Simulation summary

When Ca1 Ga2 Li2 Sc1 (P-3m1, trigonal) (+3% biaxial strain parallel to (0001)) is calculated with DFT-PBEsol (remark: without LO-TO splitting), the highest zone-center phonon is 369 cm⁻¹.
When dhcp Pd (P63/mmc) is calculated with PET-OMAD-S (machine-learned potential) (remark: without LO-TO splitting), the highest zone-center phonon is 229 cm⁻¹.